Simulation summary

crystal  space group  functional  formation energy from the elements [eV/atom]
Hf3CN2  P-3m1  PBEsol  -1.68